Simulation summary

Cs2ThI2Br4 (space group I4/mmm) | DFT (r2SCAN) (remark: doubtful: the cell and its end members may not have kept one structure) | excess enthalpy over a mechanical mixture of Fm$\bar{3}$m Cs$_{2}$ThI$_{6}$ and Fm$\bar{3}$m Cs$_{2}$ThBr$_{6}$: 3.438 meV atom⁻¹
tetragonal FePt$_{3}$ (space group P4/mmm) | DFT (PBEsol) | lattice parameter along the a axis: 3.868 angstrom | c-axis length: 3.826 angstrom
Ti2Ge, (10-10) film, about 12 Å thick, with Ni for the outermost Ti | HISS+SOC (remark: doubtful: this k-mesh is coarse for a metal) | work function φ: 5.13 eV
rhombohedral Ca$_{2}$Ir$_{3}$O$_{8}$ (space group R$\bar{3}$m), neutral Ir vacancy ($\mathrm{V_{Ir}}$), 26 atoms per supercell, pure elements as reference | DFT (r2SCAN) | formation enthalpy: 3.11 eV
trigonal SrYZn$_{2}$Ga$_{2}$ (space group P$\bar{3}$m1), (11$\bar{2}$0) facet, 4.4 Å slab | HISS | calculated band gap: 0.00 eV
tetragonal YInV$_{2}$O$_{8}$ (space group I$\bar{4}$m2), (100) facet, 10.5 Å slab | DFT (r2SCAN) | surface energy: 0.60 J/m2
tetragonal CoGa$_{5}$ (space group I4/mcm), neutral B interstitial ($\mathrm{B_{i}}$), 24-atom supercell, Co-rich conditions | AM05 (remark: doubtful: it includes the strain energy of another functional's geometry) | formation enthalpy: 1.45 eV
iridium monoboride, (100)-oriented film, ca. 8 Å thick | hybrid DFT (HSE06) (remark: doubtful) | average DOS within approximately ±0.2 eV of the Fermi level: 0.350 states/eV per atom
tetragonal Nb$_{5}$Ru$_{3}$ (space group P4/mmm), (110) facet, 9.0 Å slab | DFT (r2SCAN) | mean nearest-neighbour distance: 2.647 angstrom | film thickness measured between the outermost atomic centers: 6.936 angstrom | minimum atomic pair distance r$_{min}$: 2.540 angstrom
monoclinic Cd$_{3}$SeTe$_{2}$ (space group Cc) | DSH | calculated largest energy gap near the Fermi level: 1.744 eV | calculated E$_{gap}$ (HOMO-LUMO): 1.744 eV
tetragonal CaLaSe$_{2}$ (space group P4/mmm), neutral La vacancy ($\mathrm{V_{La}}$), 32 atoms per supercell, pure elements as reference | DFT (r2SCAN) | formation enthalpy: 1.90 eV
tetragonal InGaAsSb (space group P4mm), (110) facet, 16.1 Å slab | TM | average DOS within approximately ±0.2 eV of the Fermi level: 0.323 states/eV per atom